{"compound": "Cs2Rh3S6", "space_group": "C2/m", "method": "r²SCAN", "average volume per atom [Å³/atom]": 24}
{"compound": "N1 Sc2", "space_group": "R-3m, No. 166", "system": "(0001) surface plane", "method": "RPA, on RPBE's structures", "CO adsorption energy (RPA) [eV]": -2.37}
{"compound": "Co4 Fe3 Si1", "space_group": "I4/mmm, No. 139", "method": "r²SCAN", "modulus of rigidity (G) [GPa]": 122, "Young's modulus of elasticity [GPa]": 306}
{"compound": "O2 Zr3", "space_group": "R-3c, No. 167", "method": "r2SCAN, for its lowest face", "E_surf [J/m²]": 1.66, "Φ [eV]": 3.40}
{"compound": "Ga1 Ge1 La1", "space_group": "P3m1, No. 156", "method": "r²SCAN", "net spin moment [Bohr magnetons per atom]": 0.0}
{"compound": "Hg1 Na4 Se3", "space_group": "Cc, No. 9", "method": "G0W0 with spin-orbit coupling", "calculated bandgap [eV]": 2.9}
{"compound": "BaZnS2", "space_group": "Pnma", "method": "r²SCAN", "ΔE_f [eV atom⁻¹]": -1.7}
{"compound": "Ga2 Sc5 Tl1", "space_group": "I4/mcm, No. 140", "system": "(213) surface plane", "method": "r2SCAN+rVV10", "surface energy per unit area [J/m²]": 1.5}
{"compound": "CdSiP2", "space_group": "I-42d", "method": "r²SCAN", "average volume per atom [Å³/atom]": 21}
{"compound": "cubic germanium telluride", "space_group": "Fm-3m, No. 225", "method": "HSE06", "calculated bandgap [eV]": 0.5, "expt.": "GeTe (R3m): optical gap 0.8 eV (crystalline, approximate absorption edge, probably Burstein-shifted above the true gap)"}
{"compound": "MnTi3Se6", "space_group": "R-3", "method": "r2SCAN+rVV10", "ΔE_f [eV atom⁻¹]": -1.3}
{"compound": "calcium fluoride (CaF2)", "space_group": "Fm-3m, No. 225", "method": "a fit to the RPA's screening (on r2SCAN's bands)", "inverse screening length μ [Å⁻¹]": 1.52}
{"compound": "Br2 Er2 Si1", "space_group": "P-3m1, No. 164", "method": "r2SCAN+rVV10", "remark": "4f moments left out", "net spin moment [Bohr magnetons per atom]": 0.0}
{"compound": "Cu5 Pd1", "space_group": "Cmmm, No. 65", "method": "r²SCAN", "bulk modulus B_0 [GPa]": 167}
{"compound": "Ba1 Ga2 Ir3", "space_group": "P6/mmm, No. 191", "method": "r²SCAN", "crystallographic density D_x [g/cm3]": 12.86, "cohesive energy [eV atom⁻¹]": 5.34, "electronic density of states at the Fermi level N(E_F) [per eV per atom]": 0.50}
{"compound": "Ba8 Cr7 F40 La1", "space_group": "P1, No. 1", "system": "gap: own, wavelength: 589, thickness: 500", "method": "r2SCAN+U with independent particles and r2SCAN+U's gap, where absorption reaches 1 per μm", "remark": "by direct transitions alone, 1.23 eV above the indirect gap", "photon energy at which the absorption coefficient reaches 1 μm⁻¹ [eV]": 5.04}
{"compound": "Al5 Co2 Ti1", "space_group": "I4/mmm, No. 139", "method": "r²SCAN", "crystallographic density D_x [g/cm3]": 4.62, "energy relative to the most stable decomposition products [meV/atom]": 19, "cohesive energy [eV atom⁻¹]": 4.48, "electronic density of states at the Fermi level N(E_F) [per eV per atom]": 0.47}
{"compound": "Pa1 Zr2", "space_group": "Cmcm, No. 63", "system": "(131) surface plane", "method": "r2SCAN+rVV10", "WF [eV]": 3.8}
{"compound": "nickel (Ni)", "space_group": "Fm-3m, No. 225", "method": "PBEsol", "weighted surface energy γ̄ (Wulff shape) [J/m²]": 2.468, "particle flatness (Wulff model)": 1, "elongation of the equilibrium morphology": 1, "degree of sphericity of the equilibrium crystal habit": 0.94, "E_f of a 5 nm nanoparticle [eV atom⁻¹]": 0.205, "expt.": "mean surface energy 2.28 J/m²"}
{"compound": "Ge1 O8 Pb6", "space_group": "P63mc, No. 186", "method": "a fit to the RPA's screening (on r2SCAN's bands)", "inverse screening length μ [Å⁻¹]": 1.19}
{"compound": "As32 Be16 Re1 Sn15", "space_group": "P-4, No. 81", "method": "r2SCANh", "calculated bandgap [eV]": 0.9}
{"compound": "Be2 Zr1", "space_group": "P6/mmm, No. 191", "system": "(11-22) surface plane", "method": "r2SCAN+rVV10", "surface energy per unit area [J/m²]": 2.2}
{"compound": "Al2 Au2 Ce1", "space_group": "P4/nmm, No. 129", "system": "(110) surface plane", "method": "r²SCAN", "surface energy per unit area [J/m²]": 1.4}
{"compound": "AgZnGaSe3", "space_group": "Cc", "method": "HSE06", "calculated smallest direct gap [eV]": 1.45}
{"compound": "V2GaC", "space_group": "P63/mmc", "system": "neutral C vacancy", "method": "r²SCAN", "M_tot(with vacancy) − M_tot(pristine) [μB]": 0.00}
{"compound": "As1 Ge2 Te4", "space_group": "C2/m, No. 12", "system": "neutral Ge vacancy (V_Ge)", "method": "r2SCAN+rVV10", "M_tot(with vacancy) − M_tot(pristine) [μB]": 0.00}
{"compound": "In2 P4 Sn1 Zn1", "space_group": "I-4, No. 82", "system": "(123) surface plane", "method": "r2SCAN+rVV10", "surface energy per unit area [J/m²]": 1.0}
{"compound": "Bi2 O1 Y4", "space_group": "I4/mmm, No. 139", "system": "(112) surface plane", "method": "RPBE", "RPBE molecular adsorption energy of N2 [eV]": -1.69}
{"compound": "KBiTe2", "space_group": "R-3m", "method": "r2SCAN+rVV10", "ΔE_f [eV atom⁻¹]": -0.7}
{"compound": "LiAsF6", "space_group": "R-3", "method": "HSE06", "calculated bandgap [eV]": 8.4}
{"compound": "Mg4 Ni5 Sb4", "space_group": "R3m, No. 160", "method": "PBEsol", "crystallographic density D_x [g/cm3]": 6.64, "energy relative to the most stable decomposition products [meV/atom]": 13, "electronic density of states at the Fermi level N(E_F) [per eV per atom]": 0.45}
{"compound": "Al1 Bi3 S6", "space_group": "P21/m, No. 11", "method": "r2SCAN+rVV10", "net spin moment [Bohr magnetons per atom]": 0.0}